Computed values

## Na2Mn3O7 [P-1], N substituting for O (site 5 of 7), 1 in 14
DFT-r2SCAN results
calculated largest spacing between adjacent energy levels near the Fermi level: 1.155 eV
calculated occupied-unoccupied gap: 0.482 eV

## Bi5Sb3Te3Se3 [Cm, #8]
DFT-PBE results
V/N: 33.1 Å³ per atom